Simulation summary

CoHf6N4 (Cmcm) / DFT-r2SCAN / ΔEf -1.50 eV/atom
RuO2 (I41/amd), (102) surface / DFT-r2SCAN / E_surf 1.07 J m-2
rhombohedral CaGe(BO3)2 (#148) / DFT-HSE06 / calculated smallest direct gap 6.94 eV
monoclinic Ba2P7Br (#11) / a thermal average over PBEsol's bands (fitted to HSE06's) / HSE06 conductivity effective mass of electrons 0.745 m₀ / hole conductivity effective mass (HSE06 bands) 0.633 m₀